When AlAs₃Ga₆In₅Sb₉ [Cm, #8] is calculated with PBE0 (remark: doubtful: it includes the strain energy of another functional's geometry), the E_mix (ref. Ga₂Al₂AsSb₃ and Ga₂In₂AsSb₃, both R3m) is -6.273 meV atom⁻¹.